{"formula": "MnFeNi6", "sg": "P4/mmm", "xc": "DFT (r2SCAN)", "volume [Å³ per atom]": 11.0}
{"formula": "LaCaSi4", "sg": "I-4m2, #119", "xc": "DFT (r2SCAN)", "density [g/cm³]": 3.78, "energy above competing phases [meV/atom]": -1, "cohesive energy [eV/atom]": 4.68, "states at Fermi level [per eV per atom]": 0.31}
{"formula": "GdRu6SnB2", "sg": "P4/mmm", "xc": "DFT-PBE", "density [g/cm³]": 10.32, "energy above competing phases [meV/atom]": 157, "cohesive energy [eV/atom]": 6.14, "states at Fermi level [per eV per atom]": 1.04}
{"formula": "V6Ta2Hf", "sg": "P-3m1, #164", "xc": "DFT-PBE", "shear modulus [GPa]": 24, "Young's modulus [GPa]": 69}